Computed values

According to MACE-MPA-0 (machine-learned potential), CoAu₂NiIn (P3m1, #156) has a lowest q = 0 optical phonon frequency ν_opt (minus sign if imaginary) of -30.10 cm^-1. According to WC, Ba5SrLa2Zn8 (I4/mmm) (remark: doubtful: it includes the strain energy of another functional's geometry) has a formation energy from the elements of -0.10 eV atom⁻¹. At the DFT (LDA) level, SrAuGe3 (I4mm) shows a DOS near E_F (about ±0.2 eV) of 0.241 states/eV per atom. At the DFT-r2SCAN level, SrMg₂AlGe (I4mm, #107) (remark: doubtful: the average over energy may be far from the value at the Fermi level itself, and can even change the other way) shows a DOS near E_F (about ±0.4 eV) of 0.283 states/eV per atom.